DD-PBE0 on r²SCAN geometries predicts that a single Co interstitial in a-C:H with 36% H content (mean of per-cell minimum-energy sites) (remark: not checked against measurements; the glass is a bond-switching model; charge or spin leaves the guest in some cells) has an E(+/0) - E_VBM of 1.51 eV.
DD-RSH-CAM predicts that gold in an interstitial position in rhombohedral YOF (remark: a lower state may be missing; the guest may have taken a host atom's site; spin-orbit coupling matters here, and is left out; less sure for a partly filled d or f shell; the host's gap may be too wide; this method missed its lab check) has an E(+/−) - E_VBM of 5.65 eV and an E_CBM - E(+/−) of 2.87 eV.
DD-RSH-CAM gives Re on B's site in zinc-blende BP (F-43m) (remark: spin-orbit coupling matters here, and is left out; less sure for a partly filled d or f shell; a charge may not be stable) an E(+/0) - E_VBM of 0.04 eV and an E_CBM - E(+/0) of 1.91 eV.
HISS predicts that As on Si's site next to P on C's site in 4H-SiC (P63mc) (on the hexagonal site of C and the quasi-cubic site of Si, net spin 0 μB at charge +2 and 1 μB at charge +1, in a metastable form at charge +2) (remark: the same atoms are lower as another defect; one charge is never the lowest (negative U); the pair isn't bound at some charges; this method missed its lab check) has an E(2+/+) - E_VBM of 2.95 eV and an E_CBM - E(2+/+) of 0.74 eV.
r2SCAN gives N on O's site next to a vacancy of O in bixbyite In2O3 (Ia-3) (net spin 1 μB at charge +2 and 0 μB at charge +1, in a metastable form at charge +2) (remark: one charge is never the lowest (negative U); this method missed its lab check) an E(2+/+) - E_VBM of 0.23 eV and an E_CBM - E(2+/+) of 1.44 eV.
HSE06 predicts that silver replacing zinc next to indium replacing zinc in wurtzite ZnO (P6₃mc) (most favourable atomic arrangement for each defect charge) (remark: its two charges lie on unlike sites or axes; not checked against measurements) has an E(+/0) - E_VBM of 0.77 eV, a pressure coefficient of the (+1/0) charge transition level with respect to the valence band edge of 1 meV/GPa and a d(EC − ET)/dp, +1/0 level of 15 meV/GPa.
DD-r²SCAN predicts that fluorine replacing oxygen next to tantalum replacing hafnium in ordered Hf₀.₅Zr₀.₅O₂ (Pc) (ordered alloy, ground-state structure in each charge state) (remark: the pair may not be bound; its two charges lie on unlike sites or axes; not checked against measurements) has an E(+/2−) - E_VBM of 5.36 eV, a pressure coefficient of the (+1/-2) charge transition level with respect to the valence band edge of 10 meV/GPa and a d(EC − ET)/dp, +1/-2 level of 4 meV/GPa.
r²SCAN with HSE06 band edges gives cerium replacing silicon in alpha-Si₃N₄ (Wyckoff position 6c, coordinated by 4 N at an average distance of 1.74 Å) (remark: less sure for a partly filled d or f shell; the carriers may be the host's own; a charge may not be stable; the host's gap may be too narrow; not checked against measurements) an E(2+/+) - E_VBM of 0.81 eV and an E_CBM - E(2+/+) of 5.32 eV.
DD-r²SCAN predicts that Sc on Al's site in alpha-Al2O3 (R-3c) (in its lowest form at each charge) (remark: not checked against measurements) has an E(0/−) - E_VBM of 8.78 eV, a pressure coefficient of the (0/-1) charge transition level with respect to the valence band edge of 18 meV/GPa and a d(EC − ET)/dp, 0/-1 level of 32 meV/GPa.
DD-RSH-CAM gives beryllium replacing lithium in ferroelectric LiTaO₃ (R3c) (remark: this method missed its lab check) an E(+/0) - E_VBM of 5.96 eV and an E_CBM - E(+/0) of 0.58 eV.
DD-r²SCAN gives lanthanum replacing zirconium next to a missing oxygen atom in monoclinic ZrO₂ (most favourable atomic arrangement for each defect charge) (remark: not checked against measurements) an E(0/−) - E_VBM of 5.01 eV, a pressure coefficient of the (0/-1) charge transition level with respect to the valence band edge of 15 meV/GPa and a d(EC − ET)/dp, 0/-1 level of -13 meV/GPa.
r2SCAN predicts that silver replacing zinc next to chlorine replacing sulfur in zinc-blende ZnS (F-43m) (most favourable atomic arrangement for each defect charge) (remark: not checked against measurements) has an E(+/0) - E_VBM of 0.01 eV, a pressure coefficient of the (+1/0) charge transition level with respect to the valence band edge of -8 meV/GPa and a d(EC − ET)/dp, +1/0 level of 67 meV/GPa.